Calculations on As in place of one Si atom 4.2 Å below the Si-terminated TaSi2(10-12) surface with RPBE on rescaled rev-vdW-DF2 geometries (remark: the same calculation in rev-vdW-DF2 missed its lab check on pure metals) yield a substitution energy E_sub with AsH3 gas minus 3/2 H2 as the As reservoir and solid Si as the Si reservoir of 0.20 eV.